Calculated properties

vacuum-separated Hf0.5Zr0.5O2 (100) slab containing 8 cation planes and constructed from the tetragonal structure (space group P42/nmc), indexed on a 3.6 × 3.6 × 5.2 Å cell, Hf and Zr in alternate planes, at -3% biaxial strain, bare by LDA on r²SCAN+rVV10 geometries (remark: not checked against measurements; the film left that phase as it relaxed, and what it became depends on the search) => slab excess energy over the equally strained bulk, divided by the combined area of both faces 1.648 J/m², energy relative to the unstrained bulk monoclinic (P21/c) phase 546.3 meV per cation, absolute electrostatic potential energy difference between the vacuum regions on either side of the slab 0.17 eV
amorphous InGaZnO4 with OH (rearranged, 3.4 HCl adsorbed per nm²), 1.16 nm² cell by r²SCAN+rVV10 (remark: a rebuilt layer, which a real surface needn't reach; one patch of a glass that a learned potential made) => mean Bader charge before modification of surface Ga bonded to 1 Cl of the added atoms 1.92 e, mean net atomic charge (Bader) after modification, surface Ga with 1 added Cl neighbors 1.94 e, dbb(Ga–O), mean over intact back bonds, before modification, surface Ga bonded to 1 added Cl 1.864 Å, dbb(Ga–O), mean over intact back bonds, after modification, surface Ga bonded to 1 added Cl 1.908 Å